First-principles data

PBEsol ΔSCF on r2SCAN+rVV10 geometries gives an F atom (bonded to Ta, and to Hf of the surface; F-Ta 2.11 Å, F-surface Hf 2.18 Å) of intact adsorbed TaF5 on a-HfO2 functionalized with OH at 6.7 groups/nm² (surface concentration Γ = 0.84 nm⁻²) (remark: not checked against measurements; one small patch, and a learned potential made the glass) a core-level F 1s binding-energy shift relative to F bonded to Ta in gaseous TaF5, a mean over 5 such atoms of -3.35 eV.